First-principles data

r2SCAN+rVV10 run on TlSn2I5 in I4/mcm, tetragonal finished: formation enthalpy = -0.58 eV atom⁻¹
r2SCAN+rVV10 run on KBe2Br3Cl2 in Cm finished: V/N = 24.9 Å^3/atom
PBEsol, harmonic run on CaPtGe in I41md finished: lowest Γ-point optical phonon frequency (PBEsol, negative if imaginary) = 49 cm-1, GGA-PBEsol frequency of the top Gamma-point phonon excluding the LO shift = 260 cm-1, PBEsol-calculated frequency of the lowest-lying cell-doubling phonon (negative for an unstable mode) = 33 cm-1, GGA-PBEsol frequency of the leading phonon instability (negative, 0 if absent) = 0 cm-1, upper edge of the PBEsol phonon spectrum = 260 cm-1, average phonon frequency (PBEsol) = 138 cm-1
r²SCAN run on ilmenite-type calcium metastannate finished: highest hole effective mass in any crystal direction = 4.201 m_e, vertical energy spacing from the valence band edge to the next band below = 0.22 eV
r2SCAN+rVV10 run on AlSI in Pca2_1, orthorhombic finished: net magnetization = 0.00 μB per atom
r²SCAN run on scandium carbodiimide in C2/m, monoclinic finished: high-frequency dielectric constant ε∞ = 4.32
r2SCAN+rVV10 run on YAlS3 in Ama2 finished: average in-plane electron effective mass = 0.52 m_e
Boltzmann equation in PET-OMat, on a structure that the potential relaxed and DFT didn't run on Sr2UO4S in R-3m, rhombohedral, temperature: 300 finished: mean LTC at room temperature (phonon Boltzmann equation, machine-learned force field) = 2.87 W/m-K, κph at room temperature along the most thermally conductive direction, from the BTE using a machine learning potential (MLP) = 2.95 W/m-K, smallest principal value of the MLIP-based BTE lattice thermal conductivity tensor at room temperature = 2.71 W/m-K, ratio of κL along the most conductive direction to that along the least conductive at room temperature (Boltzmann transport, ML interatomic potential) = 1.09, average isotopically pure lattice thermal conductivity at room temperature (BTE, machine-learning potential) = 2.88 W/m-K, average phonon linewidth as a percentage of frequency at room temperature from a BTE calculation with a machine learning potential (MLP) = 3.6 %
r²SCAN run on ZrSiAs in P4/nmm, tetragonal finished: ρ = 5.92 g/cc, energy relative to competing phases = 64 meV atom⁻¹, cohesive energy Ec = 5.23 eV atom⁻¹, electronic density of states at the Fermi level N(EF) = 0.30 per eV per atom
r²SCAN run on NaAg2Sn in Fm-3m, cubic finished: V/N = 20.0 Å^3/atom
r2SCAN+U run on Ba2NiPtO6 in P-3m1, trigonal finished: V/N = 14.3 Å^3/atom
r2SCAN+rVV10 run on sodium lutetium tetrafluoride in Cmc2_1, orthorhombic finished: net magnetization = 0.00 μB per atom